| Crystal | Case | Functional | Remark | ¹⁷O quadrupole coupling C_Q (eQV_zz/h) [MHz] | Quadrupolar asymmetry parameter η_Q |
|---|---|---|---|---|---|
| amorphous In-Ga-Zn-O (In:Ga:Zn = 3:1:1) | O atom (bonded to 3 In and 1 Ga; 3.09 Å from the defect) at an O vacancy (charge +2; the missing O was bonded to 1 In, 1 Ga and 1 Zn; nearest metals In at 2.1 Å, Ga at 2.1 Å, Zn at 2.4 Å, In at 3.2 Å and Ga at 3.3 Å) | DFT-r2SCAN | such values missed their lab check; a learned potential made the glass; the sign means little, as η is near 1 | 3.26 | 0.94 |